tetragonal Fe5Pt3PdNi (P4mm)
functional: DFT-PBEsol
elastic constant C13: 164.4 GPa
elastic constant C33: 326.0 GPa
elastic constant C44: 131.1 GPa
highest spin moment of any atom: 2.895 μB
ν_H: 0.290
aggregate compressional wave velocity V_P: 5.260 km/s

tetragonal Hf2TiO6 (P42/mnm)
functional: DFT-PBEsol
elastic constant C13: 153.6 GPa
elastic constant C33: 477.1 GPa
elastic constant C44: 104.4 GPa
ν_H: 0.296

tetragonal Hf4CoZn (P4/mmm)
functional: DFT-r2SCAN
elastic constant C13: 96.84 GPa
elastic constant C33: 164.5 GPa
elastic constant C44: 86.70 GPa
highest spin moment of any atom: 1.391 μB
ν_H: 0.274
aggregate compressional wave velocity V_P: 4.128 km/s

YHfN2 (R-3m)
functional: DFT-PBEsol
elastic constant C13: 129.4 GPa
elastic constant C33: 425.3 GPa
elastic constant C44: 179.1 GPa
ν_H: 0.206
aggregate compressional wave velocity V_P: 6.767 km/s
transverse elastic wave velocity in the polycrystal: 4.116 km/s